HfF4 (C2/c); r2SCAN; shear modulus 87 GPa; modulus of elasticity 218 GPa
TbHg2 (P6/mmm); r2SCAN+D4; shear modulus 36 GPa; modulus of elasticity 94 GPa
MgNi3B (Pm-3m); PBEsol; shear modulus 50 GPa; modulus of elasticity 137 GPa
B (Pnnm); r2SCAN; shear modulus 247 GPa; modulus of elasticity 544 GPa [experiment: B (amorphous): Young's modulus 440 GPa (in tension); B (β-rhombohedral (R-105), R-3m): shear modulus 203 GPa (sound velocity)]
Co2ZrO6 (P-31m); r2SCAN; shear modulus 107 GPa; modulus of elasticity 278 GPa
Na3SbS3 (P2_13); r2SCAN+rVV10; shear modulus 15 GPa; modulus of elasticity 38 GPa
K2LiAlAs2 (Ibam); r2SCAN+rVV10; shear modulus 19 GPa; modulus of elasticity 48 GPa
Ra5Nb4O15 (P-3m1); r2SCAN; shear modulus 56 GPa; modulus of elasticity 145 GPa
ordered InAs0.875P0.125 (F-43m); r2SCAN+rVV10; shear modulus 29 GPa; modulus of elasticity 76 GPa
ScTiSb (P4/nmm); r2SCAN; shear modulus 48 GPa; modulus of elasticity 124 GPa
Zn2SiTe4 (I-42m); r2SCAN; shear modulus 20 GPa; modulus of elasticity 50 GPa
Ca4GaSi3 (Pmm2); r2SCAN; shear modulus 41 GPa; modulus of elasticity 98 GPa